First-principles data

Compound; System; Method; Remark; Mean static electronic polarizability volume α′ [Å^3]
gaseous TeH(SiMe3); name: hydrido(trimethylsilyl)tellurium; ωB97M-V without VV10//ωB97X-D3(BJ); not checked against measurements; 16.1